Rb2H(OH) (space group Cm)
functional: HSE06 hybrid DFT
calculated direct gap Eg^dir: 4.80 eV

Zr2Ga (space group I4/mcm)
functional: PBEsol, quasi-harmonic to first order
direction-averaged linear CTE at 300 K from PBEsol: 9.5 ×10⁻⁶ K⁻¹
PBEsol mean coefficient of linear thermal expansion (CLTE) between 300 and 1000 K: 10.2 ×10⁻⁶ K⁻¹
mode-averaged Grüneisen parameter at 300 K calculated with the PBEsol functional: 1.57
PBEsol thermal pressure coefficient at 300 K: 3.23 MPa/K

Ni3Si6As2P7 (space group Imm2, #44)
functional: r2SCAN meta-GGA
average volume per atom: 17.7 Å3/atom

RuAsSe (space group P21/c, #14)
functional: r2SCAN+rVV10
D_calc: 8.07 g/cc
cohesive energy: 4.65 eV atom⁻¹
expt.: density 8.11 g/cm³ (arsenopyrite type, 298 K, X-ray density)

CaLa3Sb2 (space group I4mm, #107)
functional: DFT (PBEsol)
net spin moment: 0.00 Bohr magnetons per atom

Bi4Te2S (space group R-3m)
functional: r2SCAN+rVV10
E_form: -0.23 eV atom⁻¹

PtIr2(NH3)10Cl10 (space group C2/m, #12)
functional: r2SCAN+D4
net spin moment: 0.00 Bohr magnetons per atom

ZrNb2Os (space group P42/mmc, #131)
functional: DFT-LDA
calculated band gap: 0.00 eV